Simulation summary

## Nb4C3N in Fmm2, neutral C vacancy (site 2 of 2), 24-atom cell, from the pure elements
SevenNet-0 (machine-learned potential) results
ΔE_f: 0.83 eV

## orthorhombic WMo₂Si₆ in C222, neutral W on the Mo site, 36-atom cell, μ_i = μ_i(pure element)
r2SCAN results
ΔE_f: 0.60 eV

## face-centered cubic Pd, neutral Pd vacancy, 27-atom cell, μ_i = μ_i(pure element)
PBEsol results
ΔE_f: 1.52 eV
experiment: Pd (fcc, Fm-3m): vacancy formation energy 1.85 eV

## trigonal TaPtS₂Se₂ in P-3m1, neutral S vacancy, 24-atom cell, μ_i = μ_i(pure element)
PBE+D3(BJ) results
ΔE_f: 2.05 eV